DFT results

DFT-PBEsol run on HgZn2SeTe2 (Cm), Al substituting for Hg, under +4.5% of biaxial strain in the (10-10) plane (on the ordered crystal's own axes), 1 in 4 finished: energy of substitution = -0.3 eV
DFT-PBEsol run on zinc metagermanate ilmenite, neutral F in an interstitial position, 40-atom cell, chemical potentials of the pure elements finished: formation energy E_f = 2.3 eV
PET-OMat-S (machine-learned potential) run on (0001)-oriented D019 Co3W surface (P63/mmc), t_film = 8.1 Å finished: E_surf = 2.6 J m⁻²
DFT-PBE run on (10-11)-oriented rhombohedral elemental antimony surface (R-3m), t_film = 10.8 Å (remark: doubtful) finished: D(E) averaged from about 0.2 eV below to about 0.2 eV above E_F = 0.145 states/eV per atom
DFT-PBEsol run on L12 NiPd3 finished: D(E) averaged from about 0.4 eV below to about 0.4 eV above E_F = 1.536 states/eV per atom, spin polarization P close to the Fermi level = -39.81 %, modulus of rigidity (Hill average) = 69.69 GPa, polycrystalline Young's modulus (Hill) = 187.8 GPa, frequency of the highest optical mode at Γ in the computed cell = 242.0 cm^-1, maximum site-projected spin moment = 0.795 Bohr magnetons
DFT-HSE06 run on Ge2Si5 (Imma), C replacing Ge, doped with 25% carbon finished: calculated maximum bandgap in the neighbourhood of the Fermi energy = 0.580 eV, calculated energy of the lowest unoccupied state relative to the highest occupied state = 0.580 eV
HSE06@PBE run on Sn3GeO8 (P2/m) finished: calculated maximum bandgap in the neighbourhood of the Fermi energy = 2.710 eV, calculated energy of the lowest unoccupied state relative to the highest occupied state = 2.710 eV
DFT-r2SCAN run on Hf2SiAs3 (P-4m2), Ge substituting for As (8-fold site), 1 in 12 finished: energy of substitution = 0.3 eV
DFT-PBE run on rock-salt LaAs (Fm-3m), Ca substituting for La, 3.7% Ca finished: lattice parameter a = 6.192 Å, average distance from the dopant site to its 6 nearest neighbors = 3.115 Å, volumetric strain based on volume per atom = -0.131 %
DFT-PBE run on S4Se2Sn3, P replacing S (site 2 of 4) in a sheet, 1 out of 12 (remark: doubtful) finished: net spin magnetization integrated over the cell = 0.500 Bohr magnetons, maximum site-projected spin moment = 0.175 Bohr magnetons
DFT-r2SCAN run on AgAu2Pt3 (C2) finished: mean atomic volume = 16 Å3/atom
DFT-PBE run on GePt4Si3 (Pm) finished: D(E) averaged from about 0.4 eV below to about 0.4 eV above E_F = 0.249 states/eV per atom
DFT-PBEsol run on zincite (zinc(II) oxide) finished: lattice parameter a = 3.230 Å, unit cell dimension c = 5.214 Å; vs observed: a = 3.249 Å
PBE0@PBE run on boron nitride (BN), Se replacing N in a sheet, 1 out of 16 (remark: doubtful) finished: conduction band minimum below the vacuum level = 1.7 eV
vdW-DF2 run on AlIn2N6Sc3 (C2/m) finished: mean atomic volume = 12 Å3/atom
RPBE run on (11-20)-oriented CoCuNi surface (P3m1), t_film = 4.9 Å finished: D(E) averaged from about 0.2 eV below to about 0.2 eV above E_F = 1.103 states/eV per atom, spin polarization P close to the Fermi level = -70.57 %, maximum site-projected spin moment = 1.891 Bohr magnetons